1. Mn3LaGe2 (P63/mmc): DFT-r2SCAN bulk elastic modulus 74 GPa
2. Nb5B6 (Cmmm): DFT-r2SCAN L* 77, CIELAB a* 1, CIE b* 4, C*_ab 4